Simulation summary

Calculations on an O atom (neighbours Zn at 1.97 Å (which has 5 O), Zn at 2.03 Å (4 O), Zn at 2.04 Å (4 O), Zn at 2.06 Å (4 O), Zn at 2.50 Å (5 O); 2.85 Å from the defect) at an O vacancy holding one H (charge -1; as H on metal; the missing O was bonded to 4 Zn; nearest metals Zn at 1.7 Å, Zn at 1.8 Å, Zn at 2.3 Å, Zn at 3.2 Å and Zn at 3.4 Å) in amorphous InZnO_x (In/Zn = 1/2) with LAK on r2SCAN geometries (remark: such values missed their lab check; a learned potential made the glass; it may ionize in a larger cell; metals trap two of the electrons, and in HSE06 such forms are almost never as stable as charge +1; includes a lasting rearrangement of the glass) yield a nuclear quadrupole coupling constant C_Q of ¹⁷O of -2.12 MHz and a quadrupole asymmetry parameter η of 0.31.
Calculations on an O atom (bonded to 3 Ga at 1.81 to 1.88 Å) (the lower in coupling of 2 such) in amorphous GaZnO_x (Ga/Zn = 5/1) (defect-free, quenched sample 5) with HSE06 on r2SCAN geometries (remark: such values missed their lab check; a learned potential made the glass) yield a nuclear quadrupole coupling constant C_Q of ¹⁷O of 5.05 MHz.